## Fr2TcCl6 in Fm-3m
r²SCAN+rVV10 results
highest phonon frequency ω_max: 339 cm⁻¹
frequency of the uppermost LO branch as q → 0: 336 cm⁻¹
mean phonon frequency: 148 cm⁻¹
Debye temp. (from avg. phonon frequency): 283 K
max. phononic bandgap width: 83 cm⁻¹
zero-point vibrational energy (ZPVE): 27.5 meV atom⁻¹

## AlPSe4 in I222
r²SCAN+rVV10 results
highest phonon frequency ω_max: 493 cm⁻¹
frequency of the uppermost LO branch as q → 0: 473 cm⁻¹
mean phonon frequency: 205 cm⁻¹
Debye temp. (from avg. phonon frequency): 393 K
max. phononic bandgap width: 62 cm⁻¹
zero-point vibrational energy (ZPVE): 38.1 meV atom⁻¹

## Cd2OS in I-42d
r2SCAN results
highest phonon frequency ω_max: 447 cm⁻¹
frequency of the uppermost LO branch as q → 0: 447 cm⁻¹
mean phonon frequency: 213 cm⁻¹
Debye temp. (from avg. phonon frequency): 408 K
max. phononic bandgap width: 87 cm⁻¹
zero-point vibrational energy (ZPVE): 39.6 meV atom⁻¹

## 1T-ZrS2 in P-3m1
r²SCAN+rVV10 results
highest phonon frequency ω_max: 353 cm⁻¹
frequency of the uppermost LO branch as q → 0: 350 cm⁻¹
mean phonon frequency: 219 cm⁻¹
Debye temp. (from avg. phonon frequency): 421 K
max. phononic bandgap width: 0 cm⁻¹
zero-point vibrational energy (ZPVE): 40.8 meV atom⁻¹

## Ru3Sn7 in Im-3m
r2SCAN results
highest phonon frequency ω_max: 234 cm⁻¹
mean phonon frequency: 136 cm⁻¹
Debye temp. (from avg. phonon frequency): 261 K
max. phononic bandgap width: 17 cm⁻¹
zero-point vibrational energy (ZPVE): 25.3 meV atom⁻¹
constant-volume specific heat (Cv, 298 K): 0.211 J g⁻¹ K⁻¹

## MgSnTeO6 in P-31c
r2SCAN results
highest phonon frequency ω_max: 782 cm⁻¹
frequency of the uppermost LO branch as q → 0: 782 cm⁻¹
mean phonon frequency: 413 cm⁻¹
Debye temp. (from avg. phonon frequency): 793 K
max. phononic bandgap width: 39 cm⁻¹
zero-point vibrational energy (ZPVE): 76.9 meV atom⁻¹

## Ba4Cu3ScO9 in Pm-3n
r2SCAN results
remark: may be too low, without LO-TO splitting
highest phonon frequency ω_max: 713 cm⁻¹

## Mg2MnNb2O8 in C2/c
r²SCAN+U results
highest phonon frequency ω_max: 851 cm⁻¹
mean phonon frequency: 377 cm⁻¹
Debye temp. (from avg. phonon frequency): 724 K
max. phononic bandgap width: 0 cm⁻¹
zero-point vibrational energy (ZPVE): 70.2 meV atom⁻¹
constant-volume specific heat (Cv, 298 K): 0.582 J g⁻¹ K⁻¹